First-principles data

InGaZnO4 (amorphous), O atom (bonded to 1 Ga and 3 Zn at 1.81 to 2.19 Å), pristine, quenched model 1 by HSE06 on r2SCAN geometries (remark: such values missed their lab check; a learned potential made the glass) -> ¹⁷O quadrupole coupling C_Q (eQV_zz/h) -3.53 MHz